Computed values

formula	case	method	net spin on all the Ga atoms [electrons]	net spin on all the Ir atoms [electrons]	net spin on all the N atoms [electrons]
hexagonal gallium nitride	Ir at the Ga position, charge 0, spin 1, about Cs symmetry	r2SCAN on HSE06 geometries	0.13	1.20	0.67